Simulation summary

Calculations on RbCuBeSe2 (Cmme) with r²SCAN yield a mean electron effective mass of 0.52 m_e.

With r2SCAN+rVV10, we obtain for C14H8CuN6O2 (P-1, triclinic) a mean electron effective mass of 6.40 m_e.